Q: What does DFT (r2SCAN) give for an O atom (bonded to 3 In and 1 Zn; 3.67 Å from the defect) at interstitial H (charge +1; as a hydroxyl; nearest metals In at 2.7 Å, In at 2.8 Å, Zn at 2.9 Å, Zn at 2.9 Å and Ga at 3.1 Å) in amorphous multicomponent oxide with In, Ga and Zn cations in a mole ratio of 1:1:2 (remark: not checked against measurements; a learned potential made the glass; without the cell's charged background, about 0.2 eV higher per unit of positive charge; with the core hole its sign may differ)?
A: The initial-state O 1s binding-energy shift (relative to its element's mean in the defect-free film) is -0.29 eV and the initial-state O 1s binding-energy shift (relative to the same atom without the defect) is -0.06 eV.

Q: What does HISS give for interstitial H near the interfaces of HfO2 on an interfacial SiO2 layer on Si(110) (0.1 Å into the Si from interface 1, the upper (110) face of Si against SiO2, bonded to 1 O at charge +1, bonded to 1 Si at charge -1) (remark: one site in one model; a metastable level in HSE06; its rebonding leaves an atom further out short of a bond; its depth differs with its charge; the same calculation in HSE06 missed its lab check)?
A: The transition level above valence band of Si (+1/0) is 1.34 eV.

Task: estimate the harmonic transition-state theory on rev-vdW-DF2 result for the reaction NiCp(NO)* → Ni(NO)* + (Cp)* on Al/Ni-terminated NiAl(110) precovered with 3.0 (Cp) per nm² (1.64 nm² surface supercell) (remark: this method missed its lab check on clean surfaces' barriers; a lower path may have been missed; only an estimate, as no saddle converged; may be too fast, as any rise to the separated fragments isn't counted).
Answer: log10 of the forward rate constant in s⁻¹ (200 °C) -8.7, log10 of the forward rate constant in s⁻¹ (300 °C) -4.6, log10 of the forward rate constant in s⁻¹ (400 °C) -1.7 and log10 of the reaction probability per collision from the gas (300 °C, if the layer doesn't block it) -9.0

Task: estimate the r2SCAN+rVV10//rev-vdW-DF2 result for CN adlayer on the Ir(100) surface (1.19 nm² surface supercell).
Answer: mean formation energy per adsorbate (10.1 per nm², against CH4(g), NH3(g) and H2(g)) 2.64 eV, mean formation energy per adsorbate (11.8 per nm², against CH4(g), NH3(g) and H2(g)) 2.97 eV and mean formation energy per adsorbate (13.4 per nm², against CH4(g), NH3(g) and H2(g)) 3.24 eV

Q: What does DFT (r2SCAN) give for a substitutional Mg impurity at the Al site (Mg_Al) in rhombohedral perovskite lanthanum aluminium oxide?
A: The unpaired electrons (charge 0) is 1 and the unpaired electrons (charge -1) is 0.0.

Task: estimate the rev-vdW-DF2 result for the surface reaction SiH4_ad → SiH3_ad + H_ad on Si-terminated Mo3Si(110) in the presence of 17.7 coadsorbed O per nm² (1.35 nm² surface supercell) (remark: the layer has a lower arrangement that the search missed; the surface itself rearranges; the layer rearranges into a lower form than its reference; may include a further rebuilding of the surface; a reactant or product has no intact minimum).
Answer: Si-H distance in the transition state (breaking bond) 2.08 Å, magnitude of the transition state's imaginary frequency (rigid slab) 959 cm-1 and net Bader charge on the adsorbate in the transition state 0.05 e

Q: What does DFT (r2SCAN) give for the Ta-N pair (Ta_Hf–N_O) in m-hafnium(IV) oxide (lowest formation energy configuration for each q) (remark: the pair may not be bound; not checked against measurements)?
A: The relaxation volume (charge +3, Fermi level at the valence band top) is 0.0 Å³ and the relaxation volume (charge +3, Fermi level at the conduction band bottom) is 2.7 Å³.

Task: estimate the DFT (PBEsol) result for the band of the rock of CH3 bonded to C (mixed with the wag of CH2 bonded to C and Si; one mode per cell) at the reacting site after the step O-H* + Si(nPr)(OMe)3 → O-Si(nPr)(OMe)2* + MeOH on alpha-cristobalite SiO2 (101) surface carrying 4.9 × 10¹⁴ single silanols/cm² (1.6 nm² supercell) (remark: not checked against measurements; the product may have lower forms).
Answer: infrared intensity (per cell, field normal to the surface) 0.3 km/mol